Simulation summary

Q: What does HSE06@PBE give for a (010) film of zirconium oxide (ZrO2) (about 8 Å thick, with hafnium in place of the outermost zirconium)?
A: The ionization energy is 5.10 eV.

Q: What does PBE0@PBE give for CdZnMoWO8 (P2, No. 3)?
A: The computed band gap is 4.98 eV.